DFT results

1. amorphous In-Ga oxide (In:Ga = 1:1), In atom (with a share of the trapped electrons; neighbours O at 2.15, 2.18, 2.20 and 2.47 Å; nearest metal Ga at 2.70 Å; 2.86 Å from the defect) at interstitial H (charge -1; as a hydroxyl; nearest metals Ga at 2.3 Å, Ga at 2.5 Å, In at 2.6 Å, Ga at 2.6 Å and In at 2.9 Å): HSE06 ΔSCF on r²SCAN geometries (remark: not checked against measurements; a learned potential made the glass; metals trap two of the electrons, and in HSE06 such forms are almost never as stable as charge +1; includes a lasting rearrangement of the glass; without the cell's charged background, about 0.2 eV higher per unit of positive charge) In 3d XPS binding energy shift vs. the mean over In atoms in the defect-free film -0.11 eV
2. indium zinc oxide (amorphous, 5 In per 1 Zn), In atom (neighbours O at 2.06, 2.06, 2.17 and 2.17 Å; H at 1.87 Å; nearest metal Zn at 3.07 Å; 1.87 Å from the defect) at interstitial H (charge -1; as H on metal; nearest metals In at 1.9 Å, In at 2.0 Å, In at 2.8 Å, Zn at 3.0 Å and In at 3.2 Å): HSE06 ΔSCF on r²SCAN geometries (remark: not checked against measurements; a learned potential made the glass; usually not the lowest form at this charge; includes a lasting rearrangement of the glass; without the cell's charged background, about 0.2 eV higher per unit of positive charge) In 3d XPS binding energy shift vs. the mean over In atoms in the defect-free film -0.22 eV
3. amorphous SiO2 on amorphous InGaZnO4, In atom (bonded to 5 O at 2.08 to 2.20 Å; 3.4 Å from the defect's centre; 6.4 Å into the amorphous InGaZnO4 from the other interface) at an O vacancy with added 2 H (charge +4; 6.0 Å into the amorphous InGaZnO4 from the interface) in a stack: HSE06 ΔSCF (remark: atoms' shifts narrowly missed their lab check; one small model of the interface; includes a wider rearrangement of the stack; an unsure alignment; the passivant doesn't stay bonded at the defect) In 3d core-level shift (CLS) referenced to the same atom in the defect-free cell 0.97 eV
4. a-InGaZnO (In:Ga:Zn = 3:1:1), In atom (with a share of the trapped electrons; neighbours O at 2.11, 2.27 and 2.28 Å; nearest metal In at 2.94 Å; 2.64 Å from the defect) at an O vacancy holding one H (charge -1; as H on metal; the missing O was bonded to 2 In and 2 Zn; nearest metals Zn at 1.7 Å, In at 2.2 Å, Zn at 2.3 Å, In at 2.6 Å and Zn at 3.7 Å): LAK ΔSCF on r²SCAN geometries (remark: not checked against measurements; a learned potential made the glass; it may ionize in a larger cell; metals trap two of the electrons, and in HSE06 such forms are almost never as stable as charge +1; without the cell's charged background, about 0.2 eV higher per unit of positive charge) In 3d XPS binding energy shift vs. the mean over In atoms in the defect-free film -0.52 eV